Calculations on Au3Cu3Sn2 (space group Amm2) with DFT-PBEsol yield a cell parameter a of 4.339 Å, a lattice parameter b of 6.051 Å, a lattice constant c of 10.08 Å, a calculated density of 12.78 g/cm3, a mean nearest-neighbor separation of 2.656 Å and a smallest first-neighbour distance of tin of 2.729 Å.
Calculations on Al5InN6 (space group P31m) (+1.5% biaxial strain in the (0001) plane) with DFT-PBE yield an atomic volume of 11.7 Å3/atom.
With DFT (LDA), we obtain for In3Ga3S2Se4 (space group Cm) an atomic volume of 24.8 Å3/atom.
With GFN1-xTB (tight binding), we obtain for Ga5AlP6 (space group P3m1) (uniaxially strained by -1% along [1-100]) an E_strain of 0.724 meV/atom and a uniaxial stress σ (positive in tension) of -1.048 GPa.
Calculations on CuBiSbCl (space group P3m1) (pressure: 2 GPa) with DFT-HSE06 yield a calculated minimum direct band gap of 1.408 eV.
Calculations on WSeTe (space group P-3m1) (biaxially strained by -1% in the (0001) plane) with rev-vdW-DF2 yield a calculated minimum direct band gap of 1.419 eV.
Calculations on Cs3RbCl4 (space group Cmmm) (-1% biaxial strain in the (001) plane) with DFT-PBE yield an atomic volume of 35.3 Å3/atom.
Calculations on Cu2TaNbS6 (space group Pmc21) (uniaxially strained by +1.6% along [010]) with DFT-PBE yield a cell parameter a of 3.515 Å, a lattice parameter b of 12.17 Å, a lattice constant c of 9.552 Å, a calculated density of 4.821 g/cm3, a mean nearest-neighbor separation of 2.294 Å and a smallest first-neighbour distance of tantalum of 2.294 Å.